Simulation summary

When Ba4Bi3 (space group I-43d) (-0.75% biaxial strain in the (111) plane) is calculated with r²SCAN (remark: doubtful), the near-Fermi-level density of states (DOS, window half-width ≈ 0.4 eV) is 0.626 states/eV per atom.
We ran RPBE on MoSiC$_2$ (space group P3m1) and found that its near-Fermi-level density of states (DOS, window half-width ≈ 0.4 eV) is 0.427 states/eV per atom.
We ran GGA-PBE on AgCu4As3S4 (space group Pm) and found that its near-Fermi-level density of states (DOS, window half-width ≈ 0.4 eV) is 0.326 states/eV per atom.
When Hg$_4$Cr$_2$As$_3$I$_3$ (space group Pm) ((100) plane strained biaxially by -0.75%) is calculated with GGA-PBEsol, the near-Fermi-level density of states (DOS, window half-width ≈ 0.4 eV) is 0.246 states/eV per atom, the spin polarization near E$_F$ is 70.78 %, the maximum local spin moment is 3.776 μ_B, the energy difference ΔE with respect to the unstrained lattice is 0.466 meV atom⁻¹ and the mean in-plane stress (negative in compression) is -0.247 GPa.
We ran GGA-PBEsol on Zr$_2$CN (space group P4/mmm) (P4/mmm-ordered, unlike-pair fraction 67%) and found that its near-Fermi-level density of states (DOS, window half-width ≈ 0.4 eV) is 0.253 states/eV per atom.
We ran LAK on pentlandite nonacobalt octasulfide ([001] axis strained uniaxially by -3%) and found that its near-Fermi-level density of states (DOS, window half-width ≈ 0.4 eV) is 0.424 states/eV per atom.
When intermetallic Ta$_7$Fe$_6$ (space group R-3m) (spin polarisation off) is calculated with GGA-PBEsol, the near-Fermi-level density of states (DOS, window half-width ≈ 0.4 eV) is 1.412 states/eV per atom.
When CuRh2O4 (space group Fd-3m) (+1.5% uniaxial strain along [110]) is calculated with GGA-PBEsol (remark: doubtful), the near-Fermi-level density of states (DOS, window half-width ≈ 0.4 eV) is 0.640 states/eV per atom, the spin polarization near E$_F$ is -27.19 % and the uniaxial stress (tension positive) is 1.268 GPa.